Computed values

Q: What does r2SCAN+rVV10 give for Fm-3m ScSb(100) with a Cmcm YGe3(001) overlayer?
A: The interfacial work of separation is 1.11 J/m2, the shortest interatomic distance across the interface is 2.77 Å and the ΔΦ (YGe3 relative to ScSb) is -0.224 eV.

Task: estimate the r2SCAN+rVV10 with HSE06 band edges result for an I4_1md NbP(001) contact on P4/nmm BiOF(001) (remark: this method failed a lab check: a barrier's change between two metals on one substrate).
Answer: Schottky barrier Φn 1.80 eV and Schottky barrier Φp 2.40 eV

Q: What does r2SCAN+rVV10 give for Fd-3m C(110) on Pnnm InS(100), fit 3?
A: The shortest interatomic distance across the interface is 1.93 Å.

Q: What does r2SCAN+rVV10 give for Pm-3m Ca3BiN(110) with a P-6m2 NbN(10-11) overlayer (remark: this method failed a lab check: work of separation)?
A: The interfacial work of separation is 1.93 J/m2.

Q: What does r2SCAN+rVV10 give for F-43m ScNiBi(110) with a Pm-3n Nb3Au(110) overlayer (remark: this method failed a lab check: work of separation)?
A: The interfacial work of separation is 2.71 J/m2.

Task: estimate the r2SCAN+rVV10 result for Fm-3m Cu(100) on P4/nmm Bi2OS2(001) (remark: this method failed a lab check: work of separation).
Answer: interfacial work of separation 1.09 J/m2

Task: estimate the r2SCAN+rVV10 result for Fm-3m SrCl2(111) on R-3m RbLaO2(0001).
Answer: interfacial work of separation 0.105 J/m2, shortest interatomic distance across the interface 3.44 Å and interfacial dipole energy 0.133 eV

Task: estimate the r2SCAN+rVV10 result for CuLaSb2 (P4/nmm).
Answer: −ΔE for reaction with Mg(s) 0.65 eV per Mg atom and weight gain in the first step of magnesium uptake 5.4 %

Q: What does r2SCAN+rVV10 give for Bi(0001)/ZrO2-terminated BaZrO3(001) (remark: this method failed a lab check: a work of adhesion's change between two substrates)?
A: The interfacial work of separation is 0.400 J/m2, the min(W_sep, 2γ_metal) is 0.403 J/m2 and the θc is 72.7 °.

Q: What does r2SCAN+rVV10 give for R-3 BaSnF6(11-20) on I-42d CuGaS2(101)?
A: The interfacial work of separation is 0.242 J/m2, the shortest interatomic distance across the interface is 2.34 Å and the interfacial dipole energy is -0.000141 eV.

Q: What does r2SCAN+rVV10 give for F-43m GaAs(111)A with a P6_3/mmc SrIn2P2(0001) overlayer, lattice match 2?
A: The shortest interatomic distance across the interface is 2.66 Å.

Task: estimate the r2SCAN+rVV10 with HSE06 band edges result for a film of P2_1/c NdPO4(001) on F-43m ErNiSb(110) (remark: 4f levels left out).
Answer: valence band offset Ev(NdPO4) − Ev(ErNiSb) -4.85 eV and conduction band offset Ec(NdPO4) − Ec(ErNiSb) 2.27 eV